{"formula": "amorphous In-Ga-Zn-O (In:Ga:Zn = 2:1:2)", "case": "Zn atom (bonded to 3 O; to 4 O without the defect; 1.49 Å from the defect) at an O vacancy (charge 0; the missing O was bonded to 1 In, 1 Ga and 2 Zn; nearest metals Zn at 1.5 Å, Ga at 1.7 Å, In at 1.9 Å, Zn at 2.6 Å and Zn at 3.6 Å)", "xc": "LAK on r2SCAN geometries", "remark": "such values missed their lab check; a learned potential made the glass; the sign means little, as η is near 1", "C_Q(⁶⁷Zn) [MHz]": 8.2}
{"formula": "polar orthorhombic (Pca21) HfO2 with La on 12.5% of the cation sites, Ge on 6.25% of the cation sites and compensating vacancies on 3.12% of the O sites", "case": "stress-free, one quasi-random Hf26La4Ge2O62 cell", "xc": "DFT (PBEsol)", "remark": "not checked against measurements; the polar phase is strongly distorted", "cell length a [Å]": 5.298, "lattice parameter b [Å]": 5.113, "lattice constant c [Å]": 5.094}
{"formula": "a-Si₃N₄ surface bearing 4.3 NH₂ groups and 4.3 NH groups per nm²", "case": "WF6 adsorbed on a full inhibitor layer of acetylacetone (enol) (bound by Hacac + NH2* → C5H7O2* + NH3; 3.4 per nm²), less one molecule per cell,, 1.16 nm² cell, gas at 10 Pa", "xc": "transition-state theory on r2SCAN+rVV10", "remark": "not checked against measurements; one patch of a glass that a learned potential made; the slab has a lower form; with estimated vibrations", "common logarithm of the fraction of sites occupied by the intact molecule at equilibrium at 400 °C, disregarding reactions": -8.9}
{"formula": "gas-phase insertion Pt(MeCp)(CH3)3 + SiCl2 → Pt(SiCl2CH3)(MeCp)(CH3)2", "xc": "transition-state theory with Eckart tunneling on r2SCAN-D4//ωB97X-D3(BJ)", "remark": "the same calculation in ωB97M-V missed its lab check on rates; may be far slower at low pressure", "log10 k at 100 °C (high-pressure limit, k in cm³ molecule⁻¹ s⁻¹)": -25.9, "log10 k at 200 °C (high-pressure limit, k in cm³ molecule⁻¹ s⁻¹)": -23.8, "log10 k at 300 °C (high-pressure limit, k in cm³ molecule⁻¹ s⁻¹)": -22.4, "log10 k at 400 °C (high-pressure limit, k in cm³ molecule⁻¹ s⁻¹)": -21.4}
{"formula": "surface of dried amorphous SiO₂, with exposed Si atoms under strain and 1.4 free OH per square nanometre", "case": "Si atom (in Cl3Si; bonded to 3 Cl, and to O of the surface) of reacted SiCl4 (split into Cl3Si (on O) and Cl (on Si)), coverage 0.69 per nm²", "xc": "HSE06 ΔSCF on r2SCAN+rVV10 geometries", "remark": "its lab check passed, but had no case like this; one small patch, and a learned potential made the glass; the surface is metastable, as it has a lower form; other products may be lower", "Si 2p3/2 core ionization energy (relative to the vacuum level of the surface with no adsorbate, calibrated using one experimental peak) [eV]": 109.53, "Si 2p3/2 core-level shift with respect to the substrate line [eV]": 0.68}
{"formula": "PH₃ on clean α-MoO₃(010)", "case": "coverage 0.77 per nm², intact", "xc": "r2SCAN+rVV10", "remark": "not checked against measurements", "E_ad (negative values indicate attraction to the surface) [eV]": -0.92}
{"formula": "low-density amorphous InGaZnO₄ (5.24 g/cm³)", "case": "O atom (neighbours Ga at 1.84 Å (which has 4 O), Zn at 1.94 Å (4 O), In at 2.08 Å (5 O); 3.29 Å from the defect) at an O vacancy (charge 0; the missing O was bonded to 1 In, 1 Ga and 1 Zn; nearest metals Zn at 1.6 Å, Ga at 1.8 Å, In at 2.5 Å, Zn at 2.6 Å and In at 3.1 Å)", "xc": "r2SCAN ΔSCF", "remark": "not checked against measurements; a learned potential made the glass", "O 1s XPS binding energy shift vs. the mean over O atoms in the defect-free film [eV]": -0.11}
{"formula": "MoCl₅(a) → MoCl₄(a) + Cl(a) on the Mo(110) surface with a preadsorbed zinc density of 14.3 atoms/nm²", "case": "1.12 nm² cell", "xc": "rev-vdW-DF2", "TS Mo···Cl distance (bond cleavage) [Å]": 3.31, "ν‡ (magnitude of the imaginary frequency, fixed slab) [cm^-1]": 65, "Q_ads^TS (Bader, net) [e]": -1.39, "ZPE(TS) − ZPE(reactant state) [eV]": -0.01}
{"formula": "the gas-phase reaction Mo(MeCp)(CO)2(NO) + Si(NH2)4 → Mo(NH2)(CO)2(NO) + Si(NH2)3(cyclo[C(CH3)CHCHCHCH])", "case": "second reactant: a molecular model of an amino group; surface modeled: silicon nitride", "xc": "r2SCAN-D4//ωB97X-D3(BJ)", "remark": "not checked against measurements; another of the model's groups binds in the highest saddle, which may lie too low", "298 K enthalpy of the transition structure for elementary step 2 of 2 on the singlet PES relative to infinitely separated reactants [kJ mol⁻¹]": 131.9}
{"formula": "α-Al2O3", "sg": "R-3c", "case": "Zn on Al's site next to interstitial H, charge 0, atom: Zn with 6 O at 1.85 to 2.40 Å, part of the defect", "xc": "r2SCAN ΔSCF", "remark": "such values missed their lab check, which had only other elements", "Zn 2p core-level shift with respect to Zn_Al in the -1 charge state [eV]": 0.90, "initial-state contribution to the Zn 2p core-level shift relative to substitutional Zn on the Al site in charge state -1 [eV]": 1.02, "final-state screening term in ΔE_B(Zn 2p) relative to Zn_Al(q = -1) [eV]": -0.12}
{"formula": "CuAl₂ (copper dialuminide)", "sg": "I4/mcm", "case": "O bound to the Cu vacancy", "xc": "RPBE on rescaled r2SCAN geometries", "remark": "not checked against measurements", "log₁₀(N_vac/N_host) for a trapped O fraction of 0.5 at T = 100 °C": -2.5, "log₁₀(N_vac/N_host) for a trapped O fraction of 0.5 at T = 400 °C": -1.9, "log₁₀(N_vac/N_host) for a trapped O fraction of 0.5 at T = 800 °C": -1.6}
{"formula": "zinc-blende gallium arsenide", "case": "Mg at an interstitial site (Mgᵢ), charge +2, no free-carrier scattering, 1e20 defects/cm³", "xc": "r2SCAN + T-matrix and Boltzmann transport", "remark": "this method missed its lab check on dopants that give free carriers; the defect's scattering is probably a little low", "mean phonon-defect scattering rate τ⁻¹ at a frequency of 0.5 THz [ns⁻¹]": 0.0068, "mean phonon-defect scattering rate τ⁻¹ at a frequency of 1 THz [ns⁻¹]": 0.17, "mean phonon-defect scattering rate τ⁻¹ at a frequency of 1.5 THz [ns⁻¹]": 1.7, "mean phonon-defect scattering rate τ⁻¹ at a frequency of 2 THz [ns⁻¹]": 22, "mean phonon-defect scattering rate τ⁻¹ at a frequency of 3 THz [ns⁻¹]": 58, "mean phonon-defect scattering rate τ⁻¹ at a frequency of 4 THz [ns⁻¹]": 77}
{"formula": "Ag", "sg": "Fm-3m", "case": "free-standing 0.47 nm thick (111) film, 2 atomic layers", "xc": "RPBE on rescaled r2SCAN geometries", "Fermi-level DOS per atom [states/(eV atom)]": 0.304}
{"formula": "gaseous ZnMe(SMe)", "case": "name: (methanethiolato)(methyl)zinc", "xc": "CCSD(T)//ωB97X-D3(BJ)", "remark": "not checked against measurements", "IE_v [eV]": 8.76, "adiabatic IP [eV]": 8.61}
{"formula": "substitutional N on the O site in amorphous Ga-Zn-O (Ga:Zn = 1:5)", "case": "charge -1, as a nitride ion, with N bonded to Zn at 1.87 Å, Zn at 1.93 Å, Zn at 1.97 Å, Zn at 1.99 Å", "xc": "r2SCAN meta-GGA", "remark": "a learned potential made the glass", "highest harmonic vibrational frequency of the defect atoms (host fixed) [cm^-1]": 646, "q_Bader of that N [e]": -1.51}
{"formula": "Al-doped Σ17(410)[001] symmetric tilt grain boundary in fcc Cu", "case": "one solute atom per 0.79 nm²", "xc": "DFT (PBEsol)", "remark": "only its sign in r2SCAN was checked against measurements", "Rice-Wang ΔW_sep per solute, most favorable free-surface site on either side of the fracture (< 0 embrittling) [eV]": 0.12}
{"formula": "EtOH adsorbed on TiN(111), with a full layer of O in the places of the next N, and H on one O in three", "case": "coverage 1.08 per nm², intact", "xc": "rev-vdW-DF2", "remark": "not checked against measurements; an idealized termination", "E_ad (negative values indicate attraction to the surface) [eV]": -0.74}
{"formula": "wurtzite gallium nitride", "case": "Sr on the Ga site (Sr_Ga), in its lowest form at each charge", "xc": "DD-r2SCAN", "remark": "not checked against measurements", "acceptor ionization energy (0/−1) [eV]": 1.08, "pressure derivative of the (0/-1) level position above the valence-band maximum [meV/GPa]": 1, "pressure coefficient of the (0/-1) transition level relative to the conduction band, as depth below the CBM [meV/GPa]": 37}
{"formula": "interstitial H in amorphous In-Ga-Zn oxide (In:Ga:Zn = 3:1:2)", "case": "mean over sites", "xc": "HSE06 + transition-state theory with r2SCAN prefactors", "remark": "a learned potential made the glass; not checked against measurements; only 8 of 28 sites gave a value; in r2SCAN it would probably ionise first at some sites; a larger cell would probably lower r2SCAN's barrier at most sites", "log10 of the hop rate (s⁻¹) for the lowest-barrier jump of metal-bound H to form a hydroxyl, charge state -1, 100 °C": -2.7, "log10 of the hop rate (s⁻¹) for the lowest-barrier jump of metal-bound H to form a hydroxyl, charge state -1, 250 °C": 1.8, "log10 of the hop rate (s⁻¹) for the lowest-barrier jump of metal-bound H to form a hydroxyl, charge state -1, 400 °C": 4.4}
{"formula": "bilayer MoSSe with the Se–Se interface (S–Mo–Se/Se–Mo–S) and AbA BcB stacking", "case": "sites lettered from the bottom, anions in capitals, doped by two symmetric gates, carriers at 300 K, atoms held fixed, steps are vacuum above minus below, each extrapolated to the plane midway between the outermost atoms", "xc": "DFT-LDA", "remark": "the same calculation in r2SCAN+rVV10 missed its lab check", "potential step at an electron density of 3×10¹³ cm⁻² [mV]": -26.9}
{"formula": "monoclinic (P21/c) HfO2 with Sn on 25% of the cation sites", "case": "stress-free, one quasi-random Hf24Sn8O64 cell", "xc": "r2SCAN+rVV10", "remark": "not checked against measurements", "total energy difference with respect to the polar Pca2_1 polymorph [meV per formula unit]": -33.2}
{"formula": "acidic Ga–As hydrolysis (cluster: Ga(OH)₂(H₂O)-AsH₂, model for: GaAs, etchant: aq. H₃O⁺)", "case": "3 further explicit waters, etchant at 1 mol/L, hydrolysis", "xc": "ωB97M-V/C-PCM//B3LYP-D4", "remark": "this method missed its lab check; the change with temperature is unreliable; the metal has fewer neighbors than in many solids, so may react far more easily than its film; the metal may hold too few waters; ωB97M-V's barriers on metals are below measured ones", "log10 of the per-bond transition state theory rate in s⁻¹ at 80 °C in 1 M etchant": 0.4, "log10 of the per-bond transition state theory rate in s⁻¹ at 160 °C in 1 M etchant": 1.3}
{"formula": "an adlayer of BH on Co(0001)", "case": "0.85 nm² cell", "xc": "rev-vdW-DF2", "remark": "not checked against measurements", "mean energy of formation per adsorbate from BH₃(g) and H₂(g) at 21.2 per nm² [eV]": -1.34, "mean energy of formation per adsorbate from BH₃(g) and H₂(g) at 23.5 per nm² [eV]": -1.23}
{"formula": "CHC adsorbed on Si-terminated Mo5Si3(110)", "xc": "rev-vdW-DF2", "shortest C-Si distance (adsorbate C, surface Si) [Å]": 1.82, "shortest C-Mo distance (adsorbate C, surface Mo) [Å]": 2.25, "C–C bond length in the adsorbate [Å]": 1.32, "internal C-H bond length of the adsorbate [Å]": 1.09}